Calculated properties

Task: estimate the GGA-PBEsol result for Mg₆S₅Se (P3m1, trigonal).
Answer: unit cell dimension a 4.037 Å, cell parameter along the c axis 19.65 Å, mass per unit volume 2.306 g/cm³, average nearest-neighbour interatomic distance 2.454 Å, min. Se–1NN distance 2.523 Å and longest Se–neighbour distance in the first coordination sphere 2.573 Å

Task: estimate the HSE03 result for Pb₆SSe₃Te₂ (P3m1, trigonal).
Answer: calculated smallest direct gap 0.661 eV

Task: estimate the GGA-PBEsol result for inverse spinel MgGa₂O₄ (Imma, orthorhombic).
Answer: ΔE relative to R3m -20.89 meV atom⁻¹

Task: estimate the GGA-PBE result for Ga₆P₅As (Pmm2, orthorhombic).
Answer: unit cell dimension a 3.923 Å, unit-cell parameter b 11.77 Å, cell parameter along the c axis 5.534 Å, mass per unit volume 4.212 g/cm³ and average nearest-neighbour interatomic distance 2.390 Å